{"compound": "β-Si3N4(0001) with F and NH coverages of 6.0 and 6.0 nm⁻², respectively", "system": "ligand transfer F* + SiCl(CH3)3 → Cl* + SiF(CH3)3, which hands Cl to a top Si atom (originally bonded to 3 N and 1 F), in-plane supercell area: 1.50 nm2", "method": "rev-vdW-DF2//r2SCAN+rVV10", "remark": "not checked against measurements", "energy of adsorption before the reaction step (negative if bound) [eV]": -0.39, "ΔEr from isolated reactants to desorbed products [eV]": 0.23, "energy of the adsorbed products relative to the separated reactants, before desorption [eV]": -0.26, "ΔE_des of the gaseous product [eV]": 0.49}
{"compound": "α-cristobalite SiO2(101) with 4.9 single silanols per nm²", "system": "reaction O-SiH3* + iPrOH → O-SiH2(OiPr)* + H2 (co-reactant's ligand exchange; following O-H* + SiH3(NiPr2) → O-SiH3* + HNiPr2; the grafted Si is bonded to one O of the surface), 1.63 nm² cell", "method": "rev-vdW-DF2//r2SCAN+rVV10", "remark": "not checked against measurements", "energy change on reactant adsorption (adsorbed minus separated) [eV]": -0.86, "ΔE from infinitely separated reactants to infinitely separated products [eV]": -1.39, "energy of reaction with all products still adsorbed, relative to the isolated reactants [eV]": -1.45, "volatile by-product desorption energy [eV]": 0.06}
{"compound": "Si(100)-(2×1):H (one H per dimer atom)", "system": "reaction Si-H* + In(acac)3 → Si-In(acac)2* + Hacac (ligand exchange on a hydrogen-ended surface), computational cell spanning 1.18 nm^2", "method": "HSE06-D3(BJ)//r2SCAN+rVV10", "remark": "not checked against measurements", "energy change on reactant adsorption (adsorbed minus separated) [eV]": -0.94, "ΔE from infinitely separated reactants to infinitely separated products [eV]": -0.55, "energy of reaction with all products still adsorbed, relative to the isolated reactants [eV]": -0.83, "volatile by-product desorption energy [eV]": 0.27}
{"compound": "Cl-covered Ge(110)", "system": "reaction SiH4(g) + Cl* → SiH3* + HCl(g) (exchange with a surface group; the two bonds swap partners) at a surface Ge atom, 1.36 nm² simulation cell", "method": "RPBE//r2SCAN+rVV10", "remark": "not checked against measurements; includes the strain of a crowded layer", "energy of adsorption before reaction, with negative values for bound states [eV]": 0.04, "reaction energy after desorption of the gaseous product, relative to the separated reactants [eV]": 0.18}
{"compound": "InN (10-10) surface, otherwise clean", "system": "reaction H2(g) + C2H5* → H* + C2H6(g) (exchange with a surface group; the molecule's H atom bonds to the surface group's C atom, and the rest of the molecule stays on the surface) at a surface In atom, H on an adjacent N, 1.61 nm² surface cell", "method": "RPBE//r2SCAN+rVV10", "remark": "not checked against measurements", "energy of adsorption before reaction, with negative values for bound states [eV]": 0.04, "reaction energy after desorption of the gaseous product, relative to the separated reactants [eV]": -0.22, "E(adsorbed products) − E(separated reactants), before desorption [eV]": -0.07, "energy of desorption of the gaseous product [eV]": -0.15}
{"compound": "(2×1)-reconstructed Si0.5Ge0.5(100) surface with each dimer atom terminated by one hydrogen atom", "system": "etch step (*Ge)(*Si)(*SiH)GeH + HF(g) → (*Si)(*SiH)GeHF + *GeH (HF breaking the Ge-Ge back bond), reacting Ge (pre-reaction bonds Ge–H 1.54, Ge–Si 2.40/2.46, Ge–Ge 2.44 Å), 2.44 Å bond broken, 1.22 nm² slab cell", "method": "rev-vdW-DF2//r2SCAN+rVV10", "remark": "not checked against measurements; one random arrangement of the alloy", "energy change on adsorption of the intact reactant (negative if bound) [eV]": -0.20, "energy change on forming the product from the separated reactants [eV]": 0.49}
{"compound": "bare (1-102)-oriented α-Al2O3 surface", "system": "etch step CF3I(g) → CF3 (on 1 Al and 1 O) + I (on 2 Al) (CF3I breaking its C-I bond), lateral cell size: 1.22 nm²", "method": "rev-vdW-DF2//r2SCAN+rVV10", "remark": "not checked against measurements", "energy change on adsorption of the intact reactant (negative if bound) [eV]": -0.63, "energy change on forming the product from the separated reactants [eV]": -1.75}
{"compound": "fluorinated wz-ZnO(10-10), 11.9 F nm⁻²", "system": "ligand transfer F* + SiBr(CH3)3 → Br* + SiF(CH3)3, which hands Br to a top Zn atom (originally bonded to 4 F and 1 O), in-plane supercell area: 1.34 nm2", "method": "HSE06-D3(BJ)//r2SCAN+rVV10", "remark": "not checked against measurements; the surface is metastable, as it has a lower form", "energy of adsorption before the reaction step (negative if bound) [eV]": -0.80, "ΔEr from isolated reactants to desorbed products [eV]": -1.16, "energy of the adsorbed products relative to the separated reactants, before desorption [eV]": -1.25, "ΔE_des of the gaseous product [eV]": 0.09}